Calculated properties

Calculations on an As-on-O substitution (AsO) (site 2 of 2) in NaHgPO4 (No. 63) (1/16 substitution) with DFT-LDA yield a net μ_spin per cell of 1 Bohr magnetons and a largest atomic spin magnetic moment of 0.849 Bohr magnetons.